Computed values

With r2SCAN, we obtain for TiNbGe2As2 [P4mm] a mean Bader charge (Ti) of 1.42 e, a mean Bader charge (Nb) of 1.23 e, a mean Bader charge (Ge) of -0.47 e and a mean Bader charge (As) of -0.86 e.
Calculations on intermetallic TaNb5Pt2 [P-4m2] with r2SCAN yield a mean Bader charge (Ta) of 0.71 e, a mean Bader charge (Nb) of 0.71 e and a mean Bader charge (Pt) of -2.12 e.
With r²SCAN+rVV10, we obtain for francium yttrium mercury selenide (FrYHgSe3) [Cmcm] a mean Bader charge (Fr) of 0.82 e, a mean Bader charge (Y) of 1.98 e, a mean Bader charge (Hg) of 0.23 e and a mean Bader charge (Se) of -1.01 e.
With r²SCAN+rVV10, we obtain for potassium copper manganese selenide (K2CuMnSe4) [Fddd] a mean Bader charge (K) of 0.82 e, a mean Bader charge (Cu) of 0.43 e, a mean Bader charge (Mn) of 0.97 e and a mean Bader charge (Se) of -0.76 e.
Calculations on intermetallic YRuAl3 [Pm-3m] with r2SCAN yield a mean Bader charge (Y) of 1.49 e, a mean Bader charge (Ru) of -3.72 e and a mean Bader charge (Al) of 0.74 e.
With r²SCAN+rVV10, we obtain for cesium lead cadmium telluride (Cs2PbCd2Te4) [C2/m] a mean Bader charge (Cs) of 0.77 e, a mean Bader charge (Pb) of 0.80 e, a mean Bader charge (Cd) of 0.56 e and a mean Bader charge (Te) of -0.86 e.
With r2SCAN, we obtain for intermetallic Sc12Co5Zn [Immm] a mean Bader charge (Sc) of 1.16 e, a mean Bader charge (Co) of -2.31 e and a mean Bader charge (Zn) of -2.38 e.
With r2SCAN, we obtain for intermetallic LaMgNiAl [Cmc21] a mean Bader charge (La) of 1.10 e, a mean Bader charge (Mg) of 1.40 e, a mean Bader charge (Ni) of -2.10 e and a mean Bader charge (Al) of -0.39 e.
With r2SCAN, we obtain for lithium silver copper sulfide (Li2AgCuS2) [Ibam] a mean Bader charge (Li) of 0.88 e, a mean Bader charge (Ag) of 0.37 e, a mean Bader charge (Cu) of 0.38 e and a mean Bader charge (S) of -1.26 e.
With r²SCAN+rVV10, we obtain for PaHSeI [R3m] a mean Bader charge (Pa) of 2.05 e, a mean Bader charge (H) of -0.57 e, a mean Bader charge (Se) of -0.97 e and a mean Bader charge (I) of -0.51 e.
With r2SCAN, we obtain for lithium bismuth iridium oxide (Li2BiIrO6) [R3] a mean Bader charge (Li) of 0.90 e, a mean Bader charge (Bi) of 2.33 e, a mean Bader charge (Ir) of 2.24 e and a mean Bader charge (O) of -1.06 e.
With r2SCAN, we obtain for calcium zinc platinum oxide (Ca2ZnPtO6) [P21/c] a mean Bader charge (Ca) of 1.61 e, a mean Bader charge (Zn) of 1.42 e, a mean Bader charge (Pt) of 1.90 e and a mean Bader charge (O) of -1.09 e.
Calculations on CH3O7PrS [P43] with r²SCAN+rVV10 yield a mean Bader charge (Pr) of 2.40 e, a mean Bader charge (H) of 0.46 e, a mean Bader charge (C) of 1.69 e, a mean Bader charge (S) of 4.11 e and a mean Bader charge (O) of -1.37 e.
Calculations on CdVO3F [P21/m] with r2SCAN yield a mean Bader charge (Cd) of 1.46 e, a mean Bader charge (V) of 2.35 e, a mean Bader charge (O) of -1.01 e and a mean Bader charge (F) of -0.76 e.
Calculations on intermetallic MgRh3Ir2 [C2/m] with r2SCAN yield a mean Bader charge (Mg) of 1.60 e, a mean Bader charge (Rh) of -0.34 e and a mean Bader charge (Ir) of -0.30 e.
With r2SCAN, we obtain for scandium rhodium boride (Sc3Rh5B2) [P4/mbm] a mean Bader charge (Sc) of 1.61 e, a mean Bader charge (Rh) of -0.93 e and a mean Bader charge (B) of -0.10 e.
With r2SCAN, we obtain for intermetallic HfCoNiZn [F-43m] a mean Bader charge (Hf) of 1.51 e, a mean Bader charge (Co) of -0.61 e, a mean Bader charge (Ni) of -0.84 e and a mean Bader charge (Zn) of -0.06 e.
With r2SCAN, we obtain for intermetallic Hf3NbZn8 [R3m] a mean Bader charge (Hf) of 1.16 e, a mean Bader charge (Nb) of 0.46 e and a mean Bader charge (Zn) of -0.49 e.
Calculations on titanium iron boride (Ti3Fe20B6) [Fm-3m] with r2SCAN yield a mean Bader charge (Ti) of 1.36 e, a mean Bader charge (Fe) of 0.08 e and a mean Bader charge (B) of -0.95 e.
With r²SCAN+U, we obtain for barium calcium molybdenum fluoride (BaCaMoF7) [P21/c] a mean Bader charge (Ba) of 1.76 e, a mean Bader charge (Ca) of 1.69 e, a mean Bader charge (Mo) of 2.15 e and a mean Bader charge (F) of -0.80 e.
Calculations on AgAuSn6 [R-3] with r2SCAN yield a mean Bader charge (Ag) of -0.39 e, a mean Bader charge (Au) of -0.88 e and a mean Bader charge (Sn) of 0.21 e.
With r²SCAN+rVV10, we obtain for cesium rubidium gallium bromide (CsRbGa2Br8) [R-3] a mean Bader charge (Cs) of 0.87 e, a mean Bader charge (Rb) of 0.87 e, a mean Bader charge (Ga) of 1.41 e and a mean Bader charge (Br) of -0.57 e.
With r²SCAN+rVV10, we obtain for Rb2AgAsS4 [P-1] a mean Bader charge (Rb) of 0.83 e, a mean Bader charge (Ag) of 0.39 e, a mean Bader charge (As) of 1.19 e and a mean Bader charge (S) of -0.81 e.
With r2SCAN, we obtain for hafnium silver carbide (Hf2AgC) [Cmcm] a mean Bader charge (Hf) of 1.64 e, a mean Bader charge (Ag) of -1.01 e and a mean Bader charge (C) of -2.26 e.
With r2SCAN, we obtain for CaCu2Sn2 [C2/m] a mean Bader charge (Ca) of 1.42 e, a mean Bader charge (Cu) of -0.44 e and a mean Bader charge (Sn) of -0.27 e.
With r2SCAN, we obtain for intermetallic MgCu2Zn2 [R-3m] a mean Bader charge (Mg) of 1.59 e, a mean Bader charge (Cu) of -0.57 e and a mean Bader charge (Zn) of -0.22 e.
With r2SCAN, we obtain for strontium tungsten nickel phosphide (SrWNiP2) [I-4m2] a mean Bader charge (Sr) of 1.44 e, a mean Bader charge (W) of 0.79 e, a mean Bader charge (Ni) of 0.01 e and a mean Bader charge (P) of -1.12 e.
Calculations on intermetallic LuScNi4 [F-43m] with r2SCAN yield a mean Bader charge (Lu) of 1.43 e, a mean Bader charge (Sc) of 1.49 e and a mean Bader charge (Ni) of -0.73 e.
Calculations on intermetallic Y2Ru2Zn [C2/c] with r2SCAN yield a mean Bader charge (Y) of 1.57 e, a mean Bader charge (Ru) of -1.40 e and a mean Bader charge (Zn) of -0.33 e.
With r2SCAN, we obtain for alpha-EuB2O4 a mean Bader charge (Eu) of 1.66 e, a mean Bader charge (B) of 2.42 e and a mean Bader charge (O) of -1.62 e.
Calculations on cesium thallium bromide (Cs4TlBr6) [R-3] with r²SCAN+rVV10 yield a mean Bader charge (Cs) of 0.84 e, a mean Bader charge (Tl) of 0.88 e and a mean Bader charge (Br) of -0.71 e.
Calculations on calcium silver iridium oxide (Ca2AgIrO6) [P1] with r2SCAN yield a mean Bader charge (Ag) of 0.98 e, a mean Bader charge (Ca) of 1.61 e, a mean Bader charge (Ir) of 2.26 e and a mean Bader charge (O) of -1.08 e.